DFT results

With r²SCAN+rVV10 with HSE06 band edges, we obtain for interstitial Ru in wurtzite CdS (space group P63mc) (in the growth that favours it most, with chemical potentials relative to the elements of 0 eV for Ru) (remark: a lower state may be missing; the defect may not keep this charge in a larger cell; an unsure finite-size correction; not checked against measurements) a formation energy with Fermi level at valence band top (charge +4) of 1.32 eV.

Calculations on Ni in an interstitial position in wurtzite indium nitride (μ_Ni − μ_Ni(elemental) = -0.6 eV) with r²SCAN with HSE06 band edges (remark: an unsure finite-size correction; a lower state may be missing; not checked against measurements) yield a formation energy with Fermi level at valence band top (charge +2) of 0.97 eV and a formation energy with Fermi level in mid gap of 1.65 eV.

Calculations on Pd on Si's site in alpha-Si3N4 (space group P31c) (on the 6c site with 4 N neighbours at a mean 1.74 Å, with the pure elements as reservoirs) with DFT-HSE06 (remark: a hybrid suits this metal reservoir poorly; not checked against measurements) yield a formation energy with Fermi level at valence band top (charge -3) of 18.24 eV and a formation energy with Fermi level at valence band top (charge -4) of 22.84 eV.

With r²SCAN with HSE06 band edges, we obtain for an As substitutional on Sn in rutile tin dioxide (space group P4₂/mnm) (dopant-favourable growth limit, (Δμ_As, Δμ_Sn) = (-1.23, -3.03) eV with respect to the elements) (remark: not checked against measurements) a formation energy with Fermi level at valence band top (charge +1) of -1.71 eV and a formation energy with Fermi level in mid gap of -0.28 eV.

With r²SCAN with HSE06 band edges, we obtain for Y at a substitutional site in carbon (space group Fd-3m) (dopant-favourable growth limit, (Δμ_Y, Δμ_C) = (-1.45, 0.12) eV with respect to the elements) (remark: not converged with the cell's size; the defect may not keep this charge in a larger cell; an unsure finite-size correction; not checked against measurements) a formation energy with Fermi level at valence band top (charge +3) of 17.41 eV.

With r²SCAN with HSE06 band edges, we obtain for a C substitutional on W in tungsten trioxide (space group P2₁/c) (dopant-favourable growth limit, (Δμ_C, Δμ_W) = (-1.89, -5.96) eV with respect to the elements) (remark: not checked against measurements) a formation energy with Fermi level at valence band top (charge +2) of 0.48 eV, a formation energy with Fermi level at valence band top (charge +1) of 3.10 eV, a formation energy with Fermi level at valence band top (charge -1) of 6.11 eV, a formation energy with Fermi level at valence band top (charge -2) of 7.23 eV and a formation energy with Fermi level in mid gap of 3.58 eV.

Calculations on interstitial Mg in HfO2 (space group Pca21) (in the growth that favours it most, with chemical potentials relative to the elements of -0.31 eV for Mg) with r²SCAN with HSE06 band edges + a polaron self-interaction correction (remark: a lower state may be missing; not checked against measurements) yield a formation energy with Fermi level at valence band top (charge +1) of 0.14 eV.

With r²SCAN with HSE06 band edges, we obtain for a Be substitutional on Zr in tetragonal zirconia (dopant-favourable growth limit, (Δμ_Be, Δμ_Zr) = (-4.85, -8.96) eV with respect to the elements) (remark: not checked against measurements) a formation energy with Fermi level at valence band top (charge +4) of -1.42 eV, a formation energy with Fermi level at valence band top (charge +3) of -0.39 eV, a formation energy with Fermi level at valence band top (charge +1) of 3.09 eV, a formation energy with Fermi level at valence band top (charge 0) of 4.40 eV, a formation energy with Fermi level at valence band top (charge -1) of 6.51 eV and a formation energy with Fermi level at valence band top (charge -2) of 7.46 eV.

Calculations on C in an interstitial position in alpha-arsenic triselenide (best-case growth conditions for incorporation, μ_C = 0 eV with the elemental standard state as zero) with r²SCAN+rVV10 with HSE06 band edges (remark: a lower state may be missing; not checked against measurements) yield a formation energy with Fermi level at valence band top (charge +2) of 2.12 eV, a formation energy with Fermi level at valence band top (charge +1) of 2.64 eV, a formation energy with Fermi level at valence band top (charge 0) of 2.98 eV, a formation energy with Fermi level at valence band top (charge -1) of 4.10 eV, a formation energy with Fermi level at valence band top (charge -2) of 5.49 eV and a formation energy with Fermi level in mid gap of 2.98 eV.

Calculations on a Zn substitutional on B in boron nitride (space group F-43m) (dopant-favourable growth limit, (Δμ_Zn, Δμ_B) = (0, -1.6) eV with respect to the elements) with r²SCAN with HSE06 band edges (remark: not converged with the cell's size; not checked against measurements) yield a formation energy with Fermi level at valence band top (charge -1) of 7.13 eV and a formation energy with Fermi level in mid gap of 4.24 eV.

Calculations on O on Ge's site in zinc-blende GeSi (space group F-43m) (in the growth that favours it most, with chemical potentials relative to the elements of -4.53 eV for O and 0 eV for Ge) with r²SCAN with HSE06 band edges (remark: not checked against measurements) yield a formation energy with Fermi level at valence band top (charge 0) of 4.02 eV, a formation energy with Fermi level at valence band top (charge -1) of 4.63 eV, a formation energy with Fermi level at valence band top (charge -2) of 5.78 eV, a formation energy with Fermi level at valence band top (charge -3) of 7.49 eV and a formation energy with Fermi level in mid gap of 4.02 eV.

Calculations on vanadium (V, which isn't a vacancy) on Ga's site in ZnInGaO4 (space group R3m) (in the growth that favours it most, with chemical potentials relative to the elements of -3.46 eV for V and -2.04 eV for Ga) with r²SCAN with HSE06 band edges (remark: not checked against measurements) yield a formation energy with Fermi level at valence band top (charge +2) of -3.79 eV, a formation energy with Fermi level at valence band top (charge +1) of -2.09 eV, a formation energy with Fermi level at valence band top (charge 0) of 0.56 eV and a formation energy with Fermi level in mid gap of -0.77 eV.

Calculations on Mn in an interstitial position in diamond-cubic germanium (space group Fd-3m) (best-case growth conditions for incorporation, μ_Mn = -0.45 eV with the elemental standard state as zero) with r²SCAN with HSE06 band edges (remark: an unsure finite-size correction; a lower state may be missing; the defect may not keep this charge in a larger cell; not checked against measurements) yield a formation energy with Fermi level at valence band top (charge -1) of 4.23 eV.

With r²SCAN with HSE06 band edges, we obtain for a W substitutional on Hf in HZO (space group P-1) (alloy with ordered site occupancies, growth conditions best suited to forming the defect, μ_W − μ_W(elemental) = 0 eV, μ_Hf − μ_Hf(elemental) = -5.11 eV) (remark: not checked against measurements) a formation energy with Fermi level at valence band top (charge +2) of -5.41 eV, a formation energy with Fermi level at valence band top (charge +1) of -2.52 eV, a formation energy with Fermi level at valence band top (charge 0) of 0.87 eV, a formation energy with Fermi level at valence band top (charge -1) of 5.78 eV, a formation energy with Fermi level at valence band top (charge -2) of 10.93 eV and a formation energy with Fermi level in mid gap of -0.03 eV.

Calculations on Ru in an interstitial position in wurtzite zinc oxide (space group P6₃mc) (best-case growth conditions for incorporation, μ_Ru = 0 eV with the elemental standard state as zero) with r²SCAN with HSE06 band edges (remark: a lower state may be missing; an unsure finite-size correction; not checked against measurements) yield a formation energy with Fermi level at valence band top (charge +3) of 0.23 eV.

With r²SCAN with HSE06 band edges, we obtain for a Hf substitutional on Mg in rutile magnesium fluoride (space group P4₂/mnm) (dopant-favourable growth limit, (Δμ_Hf, Δμ_Mg) = (0, -1.28) eV with respect to the elements) (remark: an unsure finite-size correction; not checked against measurements) a formation energy with Fermi level at valence band top (charge +2) of -10.61 eV and a formation energy with Fermi level in mid gap of -1.14 eV.